DFT results

Compound & System & Method & Remark & Result \\
\hline
fluorine substituting for oxygen in amorphous InGaZnO$_{4}$ generated with a cooling rate of 3 K/ps & O site, first coordination shell in the undefected structure: 2 Ga (1.84, 1.86 Å) + 1 In (2.20 Å) & HISS & a learned potential made the glass; not checked against measurements; one site in one model & reaction energy of filling the O vacancy (negative if favourable) (from ½F2, charge 0 when empty and +1 when filled, Fermi level at the conduction band minimum) -4.15 eV; reaction energy of filling the O vacancy (negative if favourable) (from ½F2, charge +2 when empty and +1 when filled, Fermi level at the conduction band minimum) -6.90 eV \\
Cl_O in amorphous In-Ga-Zn-O (In:Ga:Zn = 2:1:1) & 4-fold O site, pre-defect In–O distances 2.10/2.17/2.19/2.38 Å & DFT (r2SCAN) & a learned potential made the glass; not checked against measurements; one site in one model & reaction energy of filling the O vacancy (negative if favourable) (from ½Cl2, charge 0 when empty and +1 when filled, Fermi level at the conduction band minimum) -2.33 eV; reaction energy of filling the O vacancy (negative if favourable) (from ½Cl2, charge +2 when empty and +1 when filled, Fermi level at the conduction band minimum) -2.40 eV \\
F_O in amorphous In-Ga-Zn-O (In:Ga:Zn = 10:1:1) & 4-fold O site, pre-defect In–O distances 2.11/2.18/2.20/2.44 Å & HISS & a learned potential made the glass; not checked against measurements; one site in one model & reaction energy of filling the O vacancy (negative if favourable) (from ½F2, charge 0 when empty and +1 when filled, Fermi level at the conduction band minimum) -5.08 eV; reaction energy of filling the O vacancy (negative if favourable) (from ½F2, charge +2 when empty and +1 when filled, Fermi level at the conduction band minimum) -5.02 eV \\
fluorine substituting for oxygen in amorphous indium zinc oxide with In:Zn = 1:1 & first coordination shell of the O site before defect formation: Zn 1.96 Å, In 2.09 Å, In 2.14 Å, Zn 2.22 Å & HISS & a learned potential made the glass; not checked against measurements; one site in one model & reaction energy of filling the O vacancy (negative if favourable) (from ½F2, charge 0 when empty and +1 when filled, Fermi level at the conduction band minimum) -4.97 eV; reaction energy of filling the O vacancy (negative if favourable) (from ½F2, charge +2 when empty and +1 when filled, Fermi level at the conduction band minimum) -4.90 eV \\
fluorine substituting for oxygen in amorphous indium gallium oxide with In:Ga = 1:2 & where the host O had one 1.82 Å bond to Ga and two bonds to In of 2.10 and 2.21 Å & HSE06 (relaxed in HSE06) & a learned potential made the glass; not checked against measurements; one site in one model & reaction energy of filling the O vacancy (negative if favourable) (from ½F2, charge 0 when empty and +1 when filled, Fermi level at the conduction band minimum) -4.20 eV; reaction energy of filling the O vacancy (negative if favourable) (from ½F2, charge +2 when empty and +1 when filled, Fermi level at the conduction band minimum) -4.92 eV \\
chlorine substituting for oxygen in amorphous indium zinc oxide with In:Zn = 1:3 & O site originally coordinated by three Zn at 1.97, 1.99 and 2.06 Å and one In at 2.22 Å & HSE06 (relaxed in HSE06) & a learned potential made the glass; not checked against measurements; one site in one model & reaction energy of filling the O vacancy (negative if favourable) (from ½Cl2, charge 0 when empty and +1 when filled, Fermi level at the conduction band minimum) -2.68 eV; reaction energy of filling the O vacancy (negative if favourable) (from ½Cl2, charge +2 when empty and +1 when filled, Fermi level at the conduction band minimum) -2.26 eV \\
F on O's site in amorphous In-Zn oxide (In:Zn = 2:1) & at an O site originally bonded to In at 2.13 Å, In at 2.17 Å, In at 2.18 Å, In at 2.24 Å & DD-PBE0 & a learned potential made the glass; not checked against measurements; one site in one model & reaction energy of filling the O vacancy (negative if favourable) (from ½F2, charge +2 when empty and +1 when filled, Fermi level at the conduction band minimum) -3.55 eV \\
N_O in amorphous In-Ga-Zn-O (In:Ga:Zn = 2:3:1) & on a fourfold-coordinated O site with Ga (1.95, 2.12 Å) and In (2.13, 2.30 Å) neighbors in the defect-free host & HSE06 (relaxed in HSE06) & a learned potential made the glass; not checked against measurements, and a related check on crystals missed; one site in one model & reaction energy of filling the O vacancy (negative if favourable) (from ½N2, charge 0 when empty and -1 when filled, Fermi level at the conduction band minimum) -0.33 eV; reaction energy of filling the O vacancy (negative if favourable) (from ½N2, charge +2 when empty and -1 when filled, Fermi level at the conduction band minimum) -0.74 eV \\